Simulation summary

Calculations on a neutral ruthenium vacancy in RuSn (space group Pm$\bar{3}$m) (32-atom cell, Sn-rich) with revTPSS (remark: doubtful: it includes the strain energy of another functional's geometry) yield a defect formation enthalpy ΔH$_{f}$ of 0.28 eV.

Calculations on a neutral oxygen vacancy (4-fold site) in BaAlP$_{2}$O$_{8}$ (space group P$\bar{3}$m1) (36-atom cell, from the pure elements) with DFT (PBEsol) yield a defect formation enthalpy ΔH$_{f}$ of 0.56 eV.

With PET-OMat-S (machine-learned potential), we obtain for a neutral gold vacancy in Pt$_{3}$Au (space group R$\bar{3}$m) (36-atom cell, Pt-rich) a defect formation enthalpy ΔH$_{f}$ of 0.69 eV.

Calculations on a neutral vanadium vacancy (site 1 of 3) in V$_{5}$W$_{11}$ (space group P4/mmm) (32-atom cell, V-rich) with PET-OMAD-S (machine-learned potential) yield a defect formation enthalpy ΔH$_{f}$ of 3.99 eV.

Calculations on a neutral tin vacancy (site 5 of 6) in Si$_{7}$GeSn$_{6}$ (space group Imm2) (28-atom cell, from the pure elements) with r2SCAN+SOC (remark: doubtful: it includes the strain energy of another functional's geometry) yield a defect formation enthalpy ΔH$_{f}$ of 1.67 eV.

With r2SCAN meta-GGA, we obtain for a neutral oxygen vacancy (site 2 of 2) in KNa$_{2}$PO$_{3}$S (space group Cm) (32-atom cell, from the pure elements) a defect formation enthalpy ΔH$_{f}$ of 4.85 eV.

With r2SCAN meta-GGA, we obtain for a neutral yttrium interstitial in YPd$_{3}$Au$_{4}$ (space group C2/m) (32-atom cell, from the pure elements) (remark: doubtful: a label or description may not fit the structure that was computed) a defect formation enthalpy ΔH$_{f}$ of -1.31 eV.

Calculations on a neutral indium-on-silver antisite defect in YScAgIn (space group F$\bar{4}$3m) (32-atom cell, from the pure elements) with DFT (PBEsol) yield a defect formation enthalpy ΔH$_{f}$ of -0.27 eV.